Simulation summary

r2SCAN+rVV10 predicts that a surface Ru atom (bonded to 9 Ru, and to C of the adsorbate; 0.1 Å above the adsorbate-free surface's top heavy atom) beside reacted EtI (split into C2H5 (on Ru) and I (on Ru)) on bare Ru(0001) surface (coverage 0.99 per nm²) (remark: other products may be lower) has a minimum bond distance r_min(Ru–Ru) of 2.59 angstrom, a longest Ru–Ru bond of 2.77 angstrom and a substrate–adsorbate bond distance d(Ru–C) of 2.17 angstrom.